With rev-vdW-DF2, we obtain for the reaction CH3NHCH2CH2N(CH3)CH3* → CH3N(CH3)CH2CH2NCH3* + H* on Al-terminated Ni2Al3(10-11) a TS N···H distance (bond cleavage) of 1.49 Å, a rigid-slab imaginary frequency at the first-order saddle point, given as a positive number of 1338 cm⁻¹, a net charge on the adsorbate at the saddle point (Bader partitioning) of -1.01 e and a zero-point vibrational energy correction to the forward reaction barrier of -0.23 eV.
Calculations on the reaction Hf(NH2)Br3* → Hf(NH)Br3* + H* on Hf/N-terminated HfN(100) with rev-vdW-DF2 yield a TS N···H distance (bond cleavage) of 1.48 Å, a rigid-slab imaginary frequency at the first-order saddle point, given as a positive number of 1370 cm⁻¹, a net charge on the adsorbate at the saddle point (Bader partitioning) of -1.17 e and a zero-point vibrational energy correction to the forward reaction barrier of -0.19 eV.
Calculations on the reaction NH* + O* → OH* + N* on Si/Ti-terminated C54-TiSi2(131) (axes a < b < c) with rev-vdW-DF2 yield a TS N···H distance (bond cleavage) of 1.36 Å, a r(H···O) of the newly forming bond in the transition structure of 1.21 Å, a rigid-slab imaginary frequency at the first-order saddle point, given as a positive number of 1344 cm⁻¹, a net charge on the adsorbate at the saddle point (Bader partitioning) of -2.61 e and a zero-point vibrational energy correction to the forward reaction barrier of -0.13 eV.